| compound | space group | case | functional | remark | result |
|---|---|---|---|---|---|
| monoclinic HfO₂ | - | point defect Oᵢ, charge +1, spin 1/2, about C1 symmetry, nucleus: Hf with 7 O at 2.04 to 2.29 Å, 3.58 Å from the atom with the most spin | HSE06 | the isotropic part lacks core polarization | hafnium-177 hyperfine interaction tensor eigenvalue closest to zero -4.70 MHz; ¹⁷⁷Hf A-tensor eigenvalue of intermediate magnitude -4.83 MHz; principal component of A(¹⁷⁷Hf) with the largest absolute value -5.00 MHz |
| clean (110)-oriented RuAl surface | - | C atom (in CO; bonded to O, and to 2 Ru and Al of the surface) of reacted Cr(CO)6 (split into C5CrO5 (on Al and Ru) and CO (on Al and Ru)), surface concentration Γ = 1.00 nm⁻² | PBEsol ΔSCF on r2SCAN+rVV10 geometries | its lab check passed, but had no case like this; other products may be lower | C 1s binding energy (referenced to the Fermi level, calibrated to one measured line) 285.60 eV |
| Al(CH₃)₂I* on Mo(111) | - | - | r2SCAN+rVV10//rev-vdW-DF2 | the same calculation in rev-vdW-DF2 missed its lab check on binding energies; some starts fell apart, so it may be short-lived | harmonic free energy of adsorption at 10 Pa and 200 °C -2.57 eV; harmonic free energy of adsorption at 10 Pa and 300 °C -2.28 eV; harmonic free energy of adsorption at 10 Pa and 400 °C -1.98 eV |
| wurtzite Zn0.67Mg0.33O with Ti on 2.08% of the cation sites and compensating vacancies on 2.08% of the cation sites | - | stress-free, one quasi-random Zn30Mg16TiO48 cell, lowest unconstrained path found for polarization reversal in 48 formula units | r2SCAN+rVV10 | not checked against measurements | ferroelectric switching energy barrier 26.3 meV per formula unit |
| gas-phase reaction GaMe2(NEtMe) → GaMe2(NHMe) + C2H4 | - | - | r2SCAN-D4//PBE0-D3(BJ) | not checked against measurements | heat of reaction at 298 K (ΔH, negative if exothermic) 83.0 kJ/mol |
| gaseous Ru(Me-amd)2 | - | name: bis(N,N'-dimethylacetamidinato)ruthenium | r2SCAN-D4//ωB97X-D3(BJ) | not checked against measurements | first vertical ionization energy 5.95 eV |
| a 5-atom Mo cluster on monolayer 1T-PtSe2 | - | lowest form found, unreacted with the surface | r2SCAN+rVV10 | this method missed its lab check; rests on an intact structure that is metastable against reacting with the surface | energy per atom to break the cluster up completely into isolated adatoms on the surface 1.66 eV; energy to remove one atom from the cluster as an isolated adatom 2.59 eV; formation energy per atom with respect to bulk metal 2.70 eV; cohesive energy per atom of the adsorbed cluster, including its bonding to the surface, vs. free atoms (positive = bound) 3.29 eV; fragmentation energy into adsorbed clusters of 3 and 2 atoms 3.08 eV |
| gas-phase reaction SiHMe(OEt)2 → SiH2Me(OEt) + MeCHO | - | - | PBE0-D3(BJ) | not checked against measurements | H_TS − H_reactants at 298 K, single step 264.1 kJ/mol; entropy of activation at 298 K and 1 bar (one step) -11 J/(mol K) |
| amorphous phase of In-Ga-Zn-O with 2:2:1 cation stoichiometry | - | O atom (of a hydroxyl; neighbours Zn at 1.99 Å (which has 4 O), In at 2.15 Å (6 O); H at 0.986 Å; 0.99 Å from the defect) at interstitial H (charge +1; as a hydroxyl; nearest metals Zn at 2.3 Å, Zn at 2.5 Å, In at 2.7 Å, Ga at 2.9 Å and Ga at 3.0 Å) | r2SCAN ΔSCF | a learned potential made the glass; includes a lasting rearrangement of the glass; without the cell's charged background, about 0.2 eV higher per unit of positive charge | O 1s XPS binding energy shift vs. the mean over O atoms in the defect-free film 0.70 eV |
| SiMe3(NEt2) adsorbed on α-cristobalite SiO2(101) with 2.4 OSiMe3 and 2.4 OH per nm² | - | adsorbed without dissociation, 0.61/nm² | RPBE-D3//r2SCAN+rVV10 | not checked against measurements; one of several forms of this termination | energy of adsorption, negative when adsorption is favorable -0.60 eV |
| H adatom on Rh(211) already carrying 9.4 NH species/nm² | - | simulation cell of 1.07 nm² in the surface plane | optB88-vdW//rev-vdW-DF2 | the same calculation in rev-vdW-DF2 missed its lab check on clean surfaces | formation energy relative to H₂(g) -0.31 eV; ΔE_ads relative to the clean surface (positive = weaker adsorption) 0.21 eV |
| amorphous phase of In-Ga-Zn-O with 2:3:1 cation stoichiometry | - | Ga atom (bonded to 5 O; 2.81 Å from the defect) at interstitial H (charge -1; as a hydroxyl; nearest metals Zn at 2.5 Å, Ga at 2.5 Å, Ga at 2.6 Å, Ga at 2.8 Å and Ga at 3.2 Å) | HSE06 on r2SCAN geometries | such values missed their lab check; a learned potential made the glass; metals trap two of the electrons, and in HSE06 such forms are almost never as stable as charge +1 | ⁷¹Ga NMR quadrupolar coupling parameter C_Q -12.7 MHz |
| Ba:HfO₂ in the antipolar Pbca phase, 3.12 cation% Ba, with compensating V_O on 1.56% of O sites | - | Hf₃₁BaO₆₃ SQS supercell, one configuration, matched to the polar phase's (111) plane at +1% biaxial strain, own lowest-energy orientation | HSE06 on r2SCAN+rVV10 geometries | not checked against measurements | highest occupied level relative to that of the polar Pca2_1 film, aligned at the anions -0.06 eV; lowest unoccupied level relative to that of the polar Pca21 film, aligned at the anions 0.15 eV |
| otherwise hydrogen-terminated Si(111) surface | - | reaction SiH3CH3(g) → SiH2CH3* + H* (dissociative adsorption) at two neighbouring top atoms (bare Si and bare Si), 1.15 nm² slab cell | transition-state theory on HSE06-D3(BJ)//r2SCAN+rVV10 | r2SCAN+rVV10 missed its lab check on barriers | lg(k/s⁻¹), adsorbed state → TS, at 800 °C 11.1; lg(k/s⁻¹), adsorbed state → TS, at 1000 °C 11.3 |
| clean Ru(0001) | - | reaction TiCl3* → TiCl2* + Cl* (further dissociation; following TiCl4 → TiCl3* + Cl*; the grafted Ti is bonded to three Ru of the surface), 1.01 nm² slab cell | RPBE//r2SCAN+rVV10 | not checked against measurements | reaction energy, E(products) − E(reactants) -0.10 eV; reaction energy into the product at the optimal site identified -0.21 eV |
| β-phase Ga₂O₃ (010) facet with a hydroxyl layer of 5.8 terminally bound and 5.8 bridge-bonded OH per nm² | - | surface O atom (bonded to Ga, and to Si of the adsorbate; accepting 2 H bonds from O; 0.5 Å below the adsorbate-free surface's top heavy atom) beside the adsorbed product of the step O-H* + SiMe3(NMe2) → O-SiMe3* + HNMe2, surface concentration Γ = 0.73 nm⁻² | r2SCAN ΔSCF on r2SCAN+rVV10 geometries | its lab check passed, but had no case like this; the product may have lower forms | O 1s core ionization energy (relative to the vacuum level of the surface with no adsorbate, calibrated using one experimental peak) 535.71 eV; O 1s core-level shift with respect to the substrate line -0.03 eV; initial-state contribution to the O 1s core-level shift relative to the substrate peak -0.42 eV; final-state contribution to the O 1s core-level shift relative to the substrate peak 0.39 eV |
| Sc-substituted wurtzite GaN (33.3% cation-site substitution) | - | (0001) thin film under -3% biaxial strain, one quasirandom Ga₃₂Sc₁₆N₄₈ supercell, monodomain state | r2SCAN | the same calculation in r2SCAN+rVV10 missed its lab check | d33,eff of a clamped film along the film normal 2.36 pm/V |
| gas-phase reaction HfCl4 → HfCl3 + Cl | - | - | PBE0-D3(BJ) | not checked against measurements | bond strength as the dissociation enthalpy at T = 298 K 499.5 kJ/mol; ΔS_rxn at 298 K and 1 bar 144 J/(mol K) |
| (111) surface of copper, initially bare, with 4.6 chlorine atoms added per square nanometer | - | recoil ejection of CuCl from the surface, kick along the outward normal to the group CuCl as a whole with ligands that it shared with its neighbours, which has 9 Cu-Cu and 2 Cl-Cu bonds to the surface and whose Cu lies 1.82 Å below the highest atom, 0.66 nm² cell at 0 K | r2SCAN+rVV10 on r2SCAN geometries | the same calculation in r2SCAN missed its lab check on differences between elements' cohesive energies | single-point removal energy of neutral CuCl with no geometry optimization 5.28 eV |
| AlAs | - | point defect Siᵢ, charge state +2 | HSE06 (partly with r2SCAN force constants) + T-matrix | not checked against measurements; the defect's scattering is probably a little low; a weak resonance can come from the cell's size | resonance frequency for phonon scattering 1.6 THz |
| SiF(CH₃)₂* on W(110) | - | - | optB88-vdW//rev-vdW-DF2 | the same calculation in rev-vdW-DF2 missed its lab check | ΔE_f [CH₄(g)/SiH₄(g)/HF(g)/H₂(g) reference] -2.06 eV |
| rutile TiO₂ | P4₂/mnm | point defect Hf(Ti), charge 0, atom: Ti with 6 O at 1.92 to 2.01 Å, 3.0 Å from the defect | HSE06 ΔSCF on r2SCAN geometries | such values missed their lab check, which had only other elements | Ti 2p XPS chemical shift relative to the defect-free host -0.07 eV |
| amorphous phase of In-Ga-Zn-O with 1:3:2 cation stoichiometry | - | O atom (bonded to 1 In and 2 Ga; 3.41 Å from the defect) at an O vacancy holding one H (charge +1; as H on metal; the missing O was bonded to 2 In, 1 Ga and 1 Zn; nearest metals Ga at 1.7 Å, In at 2.1 Å, In at 2.6 Å, Zn at 2.6 Å and Ga at 3.7 Å) | LAK on r2SCAN geometries | such values missed their lab check; a learned potential made the glass | nuclear quadrupole coupling constant C_Q of ¹⁷O 4.58 MHz |
| amorphous InGaZnO4 of low density (5.24 g/cm³) | - | O atom (bonded to 2 In and 2 Zn; 2.77 Å from the defect) at an O vacancy holding two H (charge 0; as two H on metals; the missing O was bonded to 2 In and 2 Zn; nearest metals Zn at 2.1 Å, In at 2.2 Å, Zn at 2.6 Å, In at 3.2 Å and Ga at 3.4 Å) | r2SCAN | such values missed their lab check; a learned potential made the glass; includes a lasting rearrangement of the glass | nuclear quadrupole coupling constant C_Q of ¹⁷O 2.44 MHz; quadrupole asymmetry parameter η 0.27 |
| amorphous Al₂O₃ surface with an OH density of 7.2 nm⁻² | - | reaction OH* + benzotriazole → C6H4N3* + H2O, lateral cell area: 1.11 nm² | HSE06-D3(BJ)//r2SCAN+rVV10 | not checked against measurements; one patch of a glass that a learned potential made; other bonds change too; the slab has a lower form | reaction energy with the products still adsorbed, referenced to the separated reactants -1.12 eV; reaction energy between isolated reactants and isolated products -0.42 eV; by-product desorption energy 0.70 eV |
| a shorted capacitor of polar (Pca21) Hf0.5Zr0.5O2 (001) between SrO-ended SrVO3(001) electrodes | - | 8 cation planes thick, ordered alloy, cubic perovskite SrVO3 strained to fit the film, abrupt single-domain model, polarization counted from cubic fluorite | r2SCAN+rVV10 | the same calculation in HSE06 missed its lab check; the electrode is strained by up to 6.8%; sensitive to spin | electron Schottky barrier height with polarization pointing away from the interface 1.68 eV; Schottky barrier for electrons Φ_Bn (P toward the contact) 2.03 eV; hole Schottky barrier height with polarization pointing away from the interface 2.93 eV; E_F − E_V at the interface that the polarisation points towards 2.58 eV |
| trigonal Te | P3121 | interstitial Na, in the growth that favours it most, with chemical potentials relative to the elements of -1.86 eV for Na | r2SCAN+rVV10 with HSE06 band edges | an unsure finite-size correction; a lower state may be missing; not checked against measurements | E_f(q = +1, E_F = E_VBM) 0.82 eV; formation energy (E_F = E_g/2) 1.13 eV |
| the gas-phase reaction TaF3Cl2 → TaF3Cl + Cl | - | - | r2SCAN-D4//PBE0-D3(BJ) | - | bond strength as the dissociation enthalpy at T = 298 K 414.8 kJ/mol |
| amorphous La₂O₃/amorphous SiO₂ heterostructure | - | model's 7 O atoms bonded to three La and one Si in the amorphous SiO2 in a stack | PBEsol on HSE06 geometries | atoms' shifts narrowly missed their lab check; one small model of the interface; includes this model's interface dipole | mean initial-state O 1s BE shift vs. the mean line inside the a-La₂O₃ 0.76 eV; lowest initial-state shift ΔE_B of the O 1s level relative to its mean in the interior of the amorphous La₂O₃ 0.61 eV; highest initial-state O 1s binding energy shift with respect to the average inside the a-La₂O₃ 0.90 eV |
| solution-phase equilibrium C₂H₄NO₂⁻ + [Pt(H₂O)₄]²⁺ ⇌ [Pt(C₂H₄NO₂)(H₂O)₂]⁺ + 2 H₂O (solvent: water) | - | ligand, in any protonation state: glycinate | ωB97M-V/SMD//B3LYP-D4 with no outer waters | this method missed its lab check; the method's mean absolute error on like measurements is 8.1 log units | log10 of the stability constant at 25 °C 30.6; standard reaction free energy ΔG° at 25 °C -174.4 kJ/mol |
| interstitial H near the interface of SiO2 on Si(001) under 1.5% biaxial compression | - | 5.7 Å into the amorphous SiO2 from interface 1, bonded to 1 O at charge +1, bonded to 1 Si at charge -1, Fermi level at the VBM of Si, against H2 molecules | HISS | one site in one model; not checked against measurements | formation energy, charge state +1 0.77 eV; formation energy, charge state 0 2.44 eV; formation energy, charge state -1 2.99 eV |
| the gas-phase reaction TiMe → Ti + Me | - | - | ωB97M-V//PBE0-D3(BJ) | a ground state's spin is unsure | bond strength as the dissociation enthalpy at T = 298 K 209.6 kJ/mol; Gibbs free energy of reaction at 298 K and 1 bar 176 kJ/mol; Gibbs free energy of reaction at 500 K and 1 bar 152 kJ/mol; Gibbs free energy of reaction at 700 K and 1 bar 129 kJ/mol |